First-principles data

clean AlN(10$\bar{1}$0) surface, surface N atom (bonded to 3 Al, and to Si of the adsorbate; level with the adsorbate-free surface's top heavy atom) beside reacted SiH4 (split into SiH3 (on N) and H (on Al)), adsorption density 1.08 nm⁻² by r²SCAN+rVV10 (remark: other products may be lower) → shortest bond length N-Al 1.91 Å, longest bond length N-Al 1.96 Å, bond length N-Si (to the adsorbate) 1.72 Å